First-principles data

Task: estimate the LDA result for Cl substituting for O (site 2 of 6) in TiSiO4 in P2 (1 in 24).
Answer: net spin moment of the cell 1 μB and largest spin moment on one atom 0.474 μB

Task: estimate the PBE result for a sheet of ordered W0.5Mo0.5O3 in No. 31 (1 layer) (remark: doubtful).
Answer: electron affinity 6.9 eV

Task: estimate the PBE result for PtZn in C2/m.
Answer: lattice constant a 4.068 Å, lattice constant b 4.061 Å, lattice constant c 3.540 Å, density 14.79 g/cm³, mean distance to the nearest neighbour 2.694 Å and mean distance from Zn to its 12 nearest neighbours 2.755 Å

Task: estimate the PBEsol result for ordered Cs0.5Rb0.5H in No. 123.
Answer: static permittivity 11